r2SCAN+rVV10 run on MoOI3Cl (Cm, No. 8) finished: volume = 28.6 Å³/atom
HSE06 run on NiRu (P3m1, No. 156), (11-20) slab, 3.9 Å slab (remark: doubtful) finished: work function = 4.13 eV
mBEEF run on Nb3Sr4LiO12 (Im-3m, No. 229) finished: volume = 13.1 Å³/atom
r2SCAN run on Pd8Au (I4/mmm), (100) surface, 8.3 Å film finished: density of states within about 0.2 eV of the Fermi level = 1.948 states/eV per atom
HISS run on Fe2P2O7, (010) film, about 12 Å thick (remark: doubtful) finished: ionization energy = 7.01 eV
HISS run on Ni3SrGe2 (P63/mmc, No. 194), (10-10) slab, 3.5 Å slab finished: work function = 4.50 eV
r2SCAN run on Zn8Pt2Mn (Immm, No. 71), (010) slab, 3.5 Å slab (remark: not the ground state) finished: surface energy = 0.97 J/m2
HSEsol run on CuSr, (11-20) film, around 8 angstroms thick, outermost copper swapped out for lithium finished: work function = 2.97 eV